First-principles data

r2SCAN predicts that CaPtAs (I41md) has a Pt 5d orbital occupancy per atom of 9.2, a barycentre of the filled part of the Pt 5d band referenced to the Fermi energy of -3.36 eV, an As 4s orbital occupancy per atom of 1.7, a barycentre of the filled part of the As 4s band referenced to the Fermi energy of -11.55 eV, an As 4p orbital occupancy per atom of 4.1 and a barycentre of the filled part of the As 4p band referenced to the Fermi energy of -3.50 eV. HSE06 gives Zn3Se2S (Cc) a calculated bandgap energy of 2.68 eV. r2SCAN predicts that AgSO4·H2O (No. 2) has an in-plane electron mass of 23 m₀, a density of states effective mass for electrons of 11 m₀, an effective density of states for electrons at T = 300 K of 9.2e+20 per cm³, a CB1–CB2 separation within the CBM spin channel of 0.10 eV, a hole effective mass m_p* of 15 m₀ and an in-plane hole effective mass of 13 m₀. r2SCAN+U predicts that LuFe2O4 (C2/m) has a Fermi-level density of states of 0.15 per eV per atom.